Computed values

Calculations on full-Heusler ScNi2In with SCAN yield a near-Fermi-level density of states (DOS, window half-width ≈ 0.2 eV) of 0.582 states/eV per atom and a mean Fermi speed of 5.132 10⁵ m/s.
Calculations on gamma-TiAl (#123) (external pressure of 2 GPa) with DFT (LDA) yield a near-Fermi-level density of states (DOS, window half-width ≈ 0.2 eV) of 0.893 states/eV per atom and a mean Fermi speed of 3.722 10⁵ m/s.
Calculations on cubic TiH2 ((001) in-plane biaxial strain of -1.5%) with DFT (LDA) yield a near-Fermi-level density of states (DOS, window half-width ≈ 0.2 eV) of 0.487 states/eV per atom, a mean Fermi speed of 2.041 10⁵ m/s, an intraband plasma frequency ω_p (isotropic average) of 3.033 eV, an in-plane Drude plasma frequency of 3.099 eV, an intraband plasma frequency ω_p (E ∥ c) of 2.895 eV and a directionally averaged resistivity–mean free path product of 12.76 10⁻¹⁶ Ω m².
With PBE+SOC, we obtain for cubic Mg2Sn ((001) in-plane biaxial strain of +1.5%) a near-Fermi-level density of states (DOS, window half-width ≈ 0.2 eV) of 0.096 states/eV per atom.
With LDA (VWN), we obtain for β1-Cu3Al (Fm-3m) (at 15 GPa) a near-Fermi-level density of states (DOS, window half-width ≈ 0.2 eV) of 0.254 states/eV per atom and a mean Fermi speed of 11.98 10⁵ m/s.
With DFT-PBE, we obtain for NiCuSn2 (#164) (keeping the AuCuSn2 lattice) a near-Fermi-level density of states (DOS, window half-width ≈ 0.2 eV) of 0.569 states/eV per atom and a mean Fermi speed of 6.610 10⁵ m/s.
Calculations on LuAu2 (#139) (keeping the ScAu2 lattice) with DFT-PBE yield a near-Fermi-level density of states (DOS, window half-width ≈ 0.2 eV) of 0.310 states/eV per atom and a mean Fermi speed of 7.294 10⁵ m/s.
With AM05, we obtain for B2 RhAl (Pm-3m) (at 3 GPa) a near-Fermi-level density of states (DOS, window half-width ≈ 0.2 eV) of 0.254 states/eV per atom, a mean Fermi speed of 5.860 10⁵ m/s, an intraband plasma frequency ω_p (isotropic average) of 4.946 eV and a directionally averaged resistivity–mean free path product of 17.00 10⁻¹⁶ Ω m².
Calculations on A15 Nb3Sn ((001) in-plane biaxial strain of +0.5%) with DFT (LDA) yield a near-Fermi-level density of states (DOS, window half-width ≈ 0.2 eV) of 1.387 states/eV per atom.
With DFT (r2SCAN), we obtain for L12 ScAl3 a near-Fermi-level density of states (DOS, window half-width ≈ 0.2 eV) of 0.301 states/eV per atom, a mean Fermi speed of 7.839 10⁵ m/s, an intraband plasma frequency ω_p (isotropic average) of 5.912 eV and a directionally averaged resistivity–mean free path product of 13.27 10⁻¹⁶ Ω m².
Calculations on Ga (Cmce) with DFT-PBE yield a near-Fermi-level density of states (DOS, window half-width ≈ 0.2 eV) of 0.219 states/eV per atom.
With DFT (LDA), we obtain for B2 TiRu (#221) ((110) in-plane biaxial strain of +1%) a near-Fermi-level density of states (DOS, window half-width ≈ 0.2 eV) of 0.265 states/eV per atom, a mean Fermi speed of 7.195 10⁵ m/s, an intraband plasma frequency ω_p (isotropic average) of 4.973 eV and a directionally averaged resistivity–mean free path product of 14.31 10⁻¹⁶ Ω m².
With DFT (LDA), we obtain for IrO2 (P42/mnm) a near-Fermi-level density of states (DOS, window half-width ≈ 0.2 eV) of 0.468 states/eV per atom.
With LDA (VWN), we obtain for TiNbCN (#160) a near-Fermi-level density of states (DOS, window half-width ≈ 0.2 eV) of 0.341 states/eV per atom and a mean Fermi speed of 6.391 10⁵ m/s.
Experiment gives unstrained Pd (Fm-3m) a plasma energy of 5.5 eV and a plasma energy of 6.5 eV (crystalline, Drude fit). With DFT-PBEsol, we obtain for Pd (Fm-3m) (-2% biaxial strain in the (001) plane) a near-Fermi-level density of states (DOS, window half-width ≈ 0.2 eV) of 2.068 states/eV per atom, a mean Fermi speed of 3.035 10⁵ m/s, an intraband plasma frequency ω_p (isotropic average) of 7.640 eV, an in-plane Drude plasma frequency of 7.682 eV, an intraband plasma frequency ω_p (E ∥ c) of 7.556 eV and a directionally averaged resistivity–mean free path product of 3.905 10⁻¹⁶ Ω m².
Calculations on AlB2-type ZrB2 with DFT (r2SCAN) yield a near-Fermi-level density of states (DOS, window half-width ≈ 0.2 eV) of 0.095 states/eV per atom, an intraband plasma frequency ω_p (isotropic average) of 4.557 eV, an in-plane Drude plasma frequency of 4.619 eV, an intraband plasma frequency ω_p (E ∥ c) of 4.431 eV, a directionally averaged resistivity–mean free path product of 22.73 10⁻¹⁶ Ω m² and a ρλ figure of merit for basal-plane transport of 22.15 10⁻¹⁶ Ω m².